Calculated properties

*RuO<sub>4</sub> → *RuO<sub>3</sub> + *O on Ru(0001) predosed with oxygen to 5.9 atoms nm⁻² (1.02 nm² surface supercell) was studied in RPBE//rev-vdW-DF2 (remark: no saddle was found on the path; the top lies below the separated reactants or products), where its energy of the proposed path's top relative to the gas-phase reactant equals -1.49 eV.